DFT results

InPdF3 (Pm-3m) was studied in HSE06, where its maximum phonon frequency at Γ (simulation cell) equals 419.5 1/cm.